Simulation summary

Task: estimate the r²SCAN result for HfNiAl (P-62m).
Answer: interband ε2 at 3 eV 16 and interband ε2 at 5 eV 8.9

Q: What does r²SCAN give for BaAl₂ (P6/mmm)?
A: The interband ε2 at 3 eV is 11 and the interband ε2 at 5 eV is 6.2.